DFT results

amorphous Si3N4 slab with 4.3 F/nm² and 4.3 NH/nm² on its surface, N atom (bonded to 2 C and Hf; one of 3 alike) of intact adsorbed Hf(NMe2)4, surface coverage 0.86 nm⁻²
functional: r²SCAN on r²SCAN+rVV10 geometries
remark: one small patch, and a learned potential made the glass; the surface is metastable, as it has a lower form
Bader atomic charge q(N) in the electronic ground state: -1.30 e
Bader charge of N with the core hole (hole charge included): -1.21 e
gain in QTAIM electron population of the adsorbate due to the core hole (exaggerates the charge transfer): 0.10
initial-state N 1s CLS range over like atoms (max − min): 0.21 eV